Simulation summary

## Al6GaInN8 (Pm, monoclinic)
PET-OMAD-S (machine-learned potential) results
enthalpy of formation: -1.16 eV atom⁻¹